First-principles data

SCAN gives a (11-20)-oriented trigonal SnSi₅ surface in P3m1, No. 156 (hydrogen-terminated film, 7.9 Å thick) (remark: doubtful: it includes the strain energy of another functional's geometry) a surface energy relative to the bulk and H2 molecules of 0.064 J/m².
DFT (PBEsol) predicts that B substituting for Si (site 2 of 5) in Si5GeN8 in Cc (1 in 10) (remark: doubtful: the moment doesn't fit the electron count, so bands are partly filled on this k-mesh) has a net spin moment of the cell of 0.515 μB and a largest spin moment on one atom of 0.158 μB.
DFT (r2SCAN) predicts that trigonal Mo₂SSe₃ in P3m1, No. 156 has a theoretical widest gap near the Fermi level of 0.774 eV and a theoretical gap between filled and empty levels of 0.774 eV.
MS2 predicts that an oxygen atom occupying a nitrogen lattice site in tetragonal CaN₂ in I4/mmm, No. 139 (site fraction 1/16) (remark: doubtful: it includes the strain energy of another functional's geometry) has a substitution energy of -1.9 eV.
DFT-LDA predicts that cubic AuGa₂ in Fm-3m, No. 225 (remark: doubtful) has a density of states within about 0.4 eV of the Fermi level of 0.287 states/eV per atom.
BLYP gives a (110)-oriented tetragonal MoGeSi surface in I4mm, No. 107 (6.9-Å-thick slab) a work function of 3.8 eV.
rev-vdW-DF2 gives a freestanding sheet of monoclinic SnPtS₂Se₂ in P2/m, No. 10 (thickness of 2 layers) a cleavage energy of 0.3 J/m².
DFT (PBE) predicts that Mg2CdPr in Fm-3m has a volume of 25 Å³ per atom.
PBEsol+D3 gives tetragonal CuSnO₂ in P4mm, No. 99 (remark: doubtful: it includes the strain energy of another functional's geometry) a formation energy of -0.8 eV per atom.
DFT (PBE) predicts that a freestanding sheet of Si has a mean distance to the nearest neighbour of 2.252 Å, a height between the outermost atoms of 0.000 Å and a mean distance from Si to its 3 nearest neighbours of 2.252 Å.
DFT (PBE) gives an iron atom occupying a platinum lattice site in L10 PtPd in P4/mmm, No. 123 (6.25% Fe-doped, under -0.75% (001) epitaxial strain) a lattice constant a of 2.772 Å, a lattice constant c of 3.975 Å, a mean distance from the doped site to its 12 nearest neighbours of 2.748 Å and a change in volume per atom of -0.265 %.
DFT (PBE) predicts that a (100)-oriented orthorhombic CGeSi₄ surface in Imm2, No. 44 (5.4-Å-thick slab) (remark: doubtful: it includes the strain energy of another functional's geometry) has a surface energy of 1.2 J/m².
PW91 gives the (010) surface of Ge5Si in Imm2 (18.2 Å film, hydrogen-capped) (remark: doubtful: it includes the strain energy of another functional's geometry) a surface energy relative to the bulk and H2 molecules of 0.360 J/m².
DFT (PBEsol) predicts that a (001)-oriented orthorhombic VO₂ surface in Pnma, No. 62 (12.6-Å-thick slab) has a net magnetic moment of 0.3 μB per atom.
DFT (PBE) gives a chlorine atom occupying an oxygen lattice site (next to 1 Fe and 3 In) in hexagonal In₂MnFeO₆ in P-6m2, No. 187 (with 4.17% chlorine) (remark: not the ground state) a net spin moment of the cell of 33.96 μB and a largest spin moment on one atom of 3.579 μB.
EAM (force field) predicts that fcc Cu has a longitudinal speed of sound in a polycrystal of 4.774 km/s, a transverse speed of sound in a polycrystal of 2.332 km/s and an elastic Debye temperature of 342.4 K. Measurements on it find a longitudinal speed of sound of 4760 m/s, or 4.76 km/s (298 K, annealed), a transverse speed of sound of 2.26 km/s (293 K, isotropic solid) and a Debye temperature of 343 K (fcc).